DFT results

(11-20) face of 4H-SiC, initially bare, after adsorbing 0.9 HF per square nanometre, 1.07 nm² supercell / r2SCAN+rVV10 / total number of ruptured back bonds in the cell 0